Calculated properties

Calculations on ZnRbSb (space group F-43m) with PET-OMat-S (machine-learned potential) (remark: doubtful: the cell is unstable against strain in DFT) yield an elastic constant C11 of 57.92 GPa, an elastic constant C12 of 5.32 GPa and an elastic constant C44 of -18.77 GPa.
With PET-OMat-S (machine-learned potential), we obtain for Ir4FeGe3 (space group P4/mmm) (remark: doubtful: the cell is unstable against strain in DFT) an elastic constant C11 of 147.8 GPa, an elastic constant C12 of 310.5 GPa, an elastic constant C13 of 130.1 GPa, an elastic constant C33 of 377.9 GPa and an elastic constant C44 of 20.67 GPa.
With MACE-MPA-0 (machine-learned potential), we obtain for YLaSbN2 (space group I4mm) (remark: doubtful: it relaxed to a cell whose proportions differ from the given one's by over 8%) an elastic constant C11 of 39.52 GPa, an elastic constant C12 of 71.79 GPa, an elastic constant C13 of 60.42 GPa, an elastic constant C33 of 106.1 GPa and an elastic constant C44 of -13.35 GPa.
Calculations on NbPt2Al (space group P4/mmm) with SevenNet-0 (machine-learned potential) yield an elastic constant C11 of 198.0 GPa, an elastic constant C12 of 233.2 GPa, an elastic constant C13 of 167.1 GPa, an elastic constant C33 of 221.0 GPa and an elastic constant C44 of 62.00 GPa.
Calculations on Zr3Te (space group P4/mmm) with DFT (PBEsol) (remark: doubtful: the cell is unstable against strain in DFT) yield an elastic constant C11 of 82.34 GPa, an elastic constant C12 of 119.7 GPa, an elastic constant C13 of 48.58 GPa, an elastic constant C33 of 152.7 GPa and an elastic constant C44 of -16.06 GPa.
With MACE-MPA-0+D3(BJ) (machine-learned potential), we obtain for Sr3Sc2Cu2O5Se2 (space group I4/mmm) an elastic constant C11 of 173.0 GPa, an elastic constant C12 of 99.22 GPa, an elastic constant C13 of 63.49 GPa, an elastic constant C33 of 128.3 GPa and an elastic constant C44 of -7.70 GPa.
With SevenNet-l3i5 (machine-learned potential), we obtain for TiCoSb (titanium cobalt antimonide) (space group P4/nmm) an elastic constant C11 of 139.4 GPa, an elastic constant C12 of 80.71 GPa, an elastic constant C13 of 74.53 GPa, an elastic constant C33 of 219.7 GPa and an elastic constant C44 of -4.20 GPa.
Calculations on CrMgO2 (space group P4/mmm) with hybrid DFT (HSE06) (remark: not the ground state; doubtful: it relaxed to a cell whose proportions differ from the given one's by over 8%) yield an elastic constant C11 of 252.4 GPa, an elastic constant C12 of 95.86 GPa, an elastic constant C13 of 87.53 GPa, an elastic constant C33 of 484.9 GPa, an elastic constant C44 of 110.6 GPa and a largest spin moment on one atom of 3.338 μB.
Calculations on KHI2 (space group I4/mcm) with MACE-MPA-0 (machine-learned potential) yield an elastic constant C11 of 21.36 GPa, an elastic constant C12 of 13.33 GPa, an elastic constant C13 of 4.68 GPa, an elastic constant C33 of 8.70 GPa and an elastic constant C44 of 0.03 GPa.
Calculations on SnPdF6 (space group R-3m) with DFT (PBEsol) (remark: doubtful: the cell is unstable against strain in DFT) yield an elastic constant C11 of 40.31 GPa, an elastic constant C12 of 75.18 GPa, an elastic constant C13 of 53.44 GPa, an elastic constant C33 of 147.3 GPa and an elastic constant C44 of 22.33 GPa.
Calculations on BiSr2Br2 (space group I4/mmm) with DFT (PBEsol) yield an elastic constant C11 of 33.21 GPa, an elastic constant C12 of 35.87 GPa, an elastic constant C13 of 11.33 GPa, an elastic constant C33 of 48.03 GPa and an elastic constant C44 of -1.88 GPa.
With PET-OMat-S (machine-learned potential), we obtain for In2AuAg (space group P-3m1) an elastic constant C11 of 47.79 GPa, an elastic constant C12 of 57.36 GPa, an elastic constant C13 of 44.30 GPa, an elastic constant C33 of 77.97 GPa and an elastic constant C44 of 13.81 GPa.
With MACE-MPA-0 (machine-learned potential), we obtain for CaFe2Si2N (space group I4/mmm) an elastic constant C11 of 127.0 GPa, an elastic constant C12 of 134.6 GPa, an elastic constant C13 of 93.96 GPa, an elastic constant C33 of 303.8 GPa and an elastic constant C44 of 46.88 GPa.
Calculations on Pt4SiP (space group R-3m) with DFT (PBEsol) (remark: doubtful: the cell is unstable against strain in DFT) yield an elastic constant C11 of 239.9 GPa, an elastic constant C12 of 250.1 GPa, an elastic constant C13 of 194.3 GPa, an elastic constant C33 of 296.1 GPa and an elastic constant C44 of -67.64 GPa.
Calculations on In2Sc4N (space group I4/mmm) with MACE-MPA-0 (machine-learned potential) yield an elastic constant C11 of 109.2 GPa, an elastic constant C12 of 44.41 GPa, an elastic constant C13 of 35.43 GPa, an elastic constant C33 of 123.6 GPa and an elastic constant C44 of -15.19 GPa.
With PET-OMat-S (machine-learned potential), we obtain for SnAu2Sb2 (space group R-3m) an elastic constant C11 of 103.2 GPa, an elastic constant C12 of 51.31 GPa, an elastic constant C13 of 66.51 GPa, an elastic constant C33 of 70.21 GPa and an elastic constant C44 of 20.25 GPa.
Calculations on GaAsO4 (space group I41/amd) with SevenNet-0 (machine-learned potential) (remark: doubtful: the cell is unstable against strain in DFT) yield an elastic constant C11 of 197.2 GPa, an elastic constant C12 of 105.2 GPa, an elastic constant C13 of 121.6 GPa, an elastic constant C33 of 350.3 GPa and an elastic constant C44 of -37.60 GPa.
Calculations on Mg2ZrPt4Ge (space group P4/mmm) with DFT (PBEsol) (remark: doubtful: the cell is unstable against strain in DFT) yield an elastic constant C11 of 202.7 GPa, an elastic constant C12 of 89.58 GPa, an elastic constant C13 of 157.8 GPa, an elastic constant C33 of 184.3 GPa and an elastic constant C44 of 69.75 GPa.
With MACE-MPA-0 (machine-learned potential), we obtain for PbNiO3 (space group R-3) an elastic constant C11 of 61.04 GPa, an elastic constant C12 of 22.72 GPa, an elastic constant C13 of 13.50 GPa, an elastic constant C33 of 32.58 GPa and an elastic constant C44 of 0.28 GPa.
Calculations on HfTiSn (space group I4mm) with PET-OMat-S (machine-learned potential) yield an elastic constant C11 of 128.4 GPa, an elastic constant C12 of 131.4 GPa, an elastic constant C13 of 78.02 GPa, an elastic constant C33 of 178.3 GPa and an elastic constant C44 of 82.86 GPa.
With DFT (PBEsol), we obtain for NbGaSr2O6 (space group I4/m) (remark: doubtful: the cell is unstable against strain in DFT) an elastic constant C11 of 287.8 GPa, an elastic constant C12 of 88.64 GPa, an elastic constant C13 of 124.8 GPa, an elastic constant C33 of 293.8 GPa and an elastic constant C44 of -44.69 GPa.
Calculations on PtZn (space group Pm-3m) with DFT (LDA) (remark: doubtful: the cell is unstable against strain in DFT) yield an elastic constant C11 of 157.3 GPa, an elastic constant C12 of 250.6 GPa and an elastic constant C44 of 102.0 GPa.
Calculations on Zr2Sb2S (space group I4/mmm) with PET-MAD-S 1.6 (machine-learned potential) (remark: doubtful: it relaxed to a cell whose proportions differ from the given one's by over 8%) yield an elastic constant C11 of 33.16 GPa, an elastic constant C12 of 99.30 GPa, an elastic constant C13 of 34.53 GPa, an elastic constant C33 of 45.96 GPa and an elastic constant C44 of 6.47 GPa.
Calculations on ZnAgAl (space group P-6m2) with hybrid DFT (HSE06) (remark: doubtful: the cell is unstable against strain in DFT) yield an elastic constant C11 of 58.02 GPa, an elastic constant C12 of 92.04 GPa, an elastic constant C13 of 66.13 GPa, an elastic constant C33 of 110.0 GPa and an elastic constant C44 of -12.73 GPa.